Rb2NiF4 (I4/mmm) by r2SCAN+U -> energy above hull 0.0 meV/atom, density 4.43 g/cm³